At the MGGAC level, K2NaRhI4Br2 (space group C2/m) (remark: doubtful) shows a mean electron mass of 1.07 electron masses. According to PBEsol, CsRbOsO2F4 (space group Cm) (remark: doubtful) has a mean electron mass of 3.99 electron masses. According to LDA, Cs2TaOBr4Cl (space group I4mm) has a mean electron mass of 0.82 electron masses. At the HISS level, Sc2Se3 (space group Pnma) shows a mean electron mass of 0.36 electron masses. At the HSE06 level, LuBiO4 (space group P2/c) (remark: doubtful) shows a mean electron mass of 0.34 electron masses. At the r²SCAN level, cubic Rb2TeBr6 shows a mean electron mass of 0.41 electron masses. At the PBEsol level, Li2TlAsS4 (space group I-42m) shows a mean electron mass of 1.44 electron masses. According to BEEF-vdW, ordered MoTe0.25S0.25Se1.5 (space group Cm) has a mean electron mass of 0.77 electron masses. According to rMGGAC, ordered Mg0.2Cd0.2Zn0.6Te (space group R3m) has a mean electron mass of 0.18 electron masses. According to r²SCAN, CsH2As (space group C2) has a mean electron mass of 0.76 electron masses. At the LDA level, ordered Rb0.5Cs0.5YSe2 (space group P-6m2) shows a mean electron mass of 0.76 electron masses. At the PBEsol level, ordered Mg0.4Zn0.2Cd0.4S (space group Imm2) shows a mean electron mass of 0.19 electron masses.